PtPdSi2 (100) (space group Pmn21, no. 31) (film thickness 5.3 Å) was studied in PBE, where its vacuum work function equals 4.56 eV.

Within AM05, a sheet of HfTiTe3Se is found to have a vacuum work function of 4.84 eV.

scandium monogermanide (010) (space group Cmcm, no. 63) (film thickness 15.2 Å) was studied in PBE, where its vacuum work function equals 2.83 eV.

Within PBE, P substituting for S in a sheet of TiSTe (under +3% of biaxial strain in its plane, 1 in 12) (remark: doubtful) is found to have a vacuum work function of 5.09 eV.

Within LDA, a sheet of VS2 (space group P-3m1) (2 layers) is found to have a vacuum work function of 5.76 eV.

FeSi-type ruthenium monosilicide (001) (space group P213, no. 198) (film thickness 7.0 Å) was studied in RPBE, where its vacuum work function equals 4.57 eV.

Within LDA, B1 zirconium nitride (001) (film thickness 4.6 Å) is found to have a vacuum work function of 2.98 eV. Experiment gives ZrN (Fm-3m) a work function of 3.9 eV.

Within PBE, a (100) film of TaMoGe2Si2 (about 8 Å thick (on the ordered crystal's own axes), with Ti for the outermost Ge) is found to have a vacuum work function of 3.43 eV.